DFT results

Crystal	Case	Theory	Remark	Distance from the film's outermost cations to the electrode's first plane [Å]	Buckling of the electrode's first plane [Å]	Bader charge of the nearer half of the electrode [e/nm²]	Mean Bader charge of the film's outermost N [e]	Greatest height of the film's N beyond its outermost cations [Å]
wurtzite-type Al0.67Sc0.33N(0001) capacitor with Ti-terminated TiN(111) electrodes at zero bias	8 cation planes thick, ordered alloy with zigzag chains of the rarer cation, rock-salt TiN strained to fit the film, single domain, with Ga in place of all the outermost cations at its top interface, polarized away from the top interface, at the interface that the polarization points toward	r²SCAN+rVV10	not checked against measurements; the electrode is strained by up to 5.6%; an interface reacted	2.62	0.20	-0.18	-2.24	-0.55
Pt(111)/wz-Al0.67Sc0.33N(0001)/Pt(111) heterostructure under short-circuit conditions	8 cation planes thick, ordered alloy with zigzag chains of the rarer cation, fcc Pt strained to fit the film, abrupt single-domain model, with Hf in place of all the outermost cations at its top interface, polarized away from the top interface, at the interface that the polarization points toward	r²SCAN+rVV10	not checked against measurements	2.39	0.17	-5.07	-2.17	-0.39